| formula | symmetry | method | result |
|---|---|---|---|
| NiPd2F9 | P321 | r2SCAN | max. atomic moment 1.74 μB; saturation magnetisation μ_0M_s 0.08 T; absolute DOS spin polarization at EF 100 %; magnetic energy difference ΔE = E_other − EFM (lowest-energy other order) 24 meV per magnetic atom |
| ScHf5N6 | R-3m | r2SCAN | incompressibility 264 GPa |